Calculated properties

| formula | space group | system | functional | remark | result |
|---|---|---|---|---|---|
| TiTa4Re5 | P4/mmm | - | HSE06 hybrid DFT | - | formation energy -0.59 eV/atom |
| trigonal BiNb2Te3 | P-3m1 | - | MACE-MPA-0 (machine-learned potential) | doubtful: it includes the strain energy of another functional's geometry | formation energy 0.00 eV/atom |
| rhombohedral Ag2Cl6NaSc | R3 | - | DFT (PBEsol) | doubtful | electron effective mass 2.56 m_e |
| tetragonal CoCrMn14 | P4/mmm | external pressure of 12 GPa | r2SCAN meta-GGA | - | density of states within about 0.4 eV of the Fermi level 1.270 states/eV per atom |
| orthorhombic CS2 | Cmce | - | HSE06+D3 | - | volume 29.5 Å³/atom |
| LaY4Ga5 | P4/mmm | - | r2SCAN meta-GGA | - | formation energy -0.67 eV/atom |
| tetragonal CaCuGe2Zn | I-4m2 | - | HSE06 hybrid DFT | - | calculated band gap 0.00 eV |
| tetragonal FeIn2Rh4Zn | P4/mmm | - | rVV10 | - | elastic constant C13 133.1 GPa; elastic constant C33 221.9 GPa; elastic constant C44 80.20 GPa; largest spin moment on one atom 3.261 μB; magnetocrystalline anisotropy (positive for an easy axis) -0.015 meV/atom; magnetocrystalline anisotropy per volume (positive for an easy axis) -0.151 MJ/m³ |
| tetragonal Ag4Ba2CuGe3 | P-4m2 | (001) in-plane biaxial strain of +1.5% | PET-OMAD-S (machine-learned potential) | - | volume 22.1 Å³/atom |
| trigonal CuLi14MnO9 | P3 | (0001) in-plane biaxial strain of +2% | r²SCAN+rVV10 | doubtful: the cells may be in different spin or electronic states, so their differences needn't come from the stated change | magnetic moment 0.22 μB/atom |
| Ti2Ni2Au | P4/mbm | - | SevenNet-l3i5 (machine-learned potential) | - | bulk modulus 164 GPa |
| orthorhombic BaCaO6Ti2 | Pmm2 | - | HSE12 | - | calculated smallest direct gap 4.450 eV |
| monoclinic O8S2Zr | C2/m | - | rev-vdW-DF2 | - | calculated smallest direct gap 3.410 eV |
| tetragonal S2Sc4SiSn | I-4m2 | - | DFT (PBEsol) | - | density of states within about 0.2 eV of the Fermi level 0.257 states/eV per atom |
| orthorhombic Au3Bi | Pmmn | - | HISS | - | density of states within about 0.2 eV of the Fermi level 0.294 states/eV per atom |
| Au2CdGeS4 | Pmn21 | - | DFT (PBEsol) | doubtful | hole mass (harmonic mean over directions) 0.719 m_e |
| orthorhombic AsGa | Cmcm | in the unit cell of InAs | r2SCAN meta-GGA | - | mean distance to the nearest neighbour 2.579 Å; mean distance from the Ga site to its 6 nearest neighbours 2.941 Å |
| tetragonal AuLaPdSn2 | P4/nmm | +0.75% uniaxial deformation along [110] | MVS | - | calculated band gap 0.00 eV |
| rhombohedral AsCa2Ni3 | R-3m | - | SCAN+rVV10 | - | density of states within about 0.2 eV of the Fermi level 0.543 states/eV per atom |
| SiSb4Se7 | P-3m1 | - | HSE06 hybrid DFT | - | calculated band gap 0.38 eV |
| NiPtCuAl3 | Pmm2 | at 7.5 GPa | AM05 | - | density of states within about 0.2 eV of the Fermi level 0.427 states/eV per atom |
| InSb2Se4 | Cm | Cm order | rev-vdW-DF2 | - | volume 26.6 Å³/atom |
| L12 Au3Cu | - | (111) in-plane biaxial strain of -1% | DFT (PBEsol) | doubtful | density of states within about 0.2 eV of the Fermi level 0.304 states/eV per atom; mean Fermi velocity 8.578 10⁵ m/s; energy relative to the unstrained cell 1.231 meV/atom |
| monoclinic As2BiCa4SbZn2 | Cm | - | DFT (PBEsol) | doubtful | electron effective mass 0.09 m_e |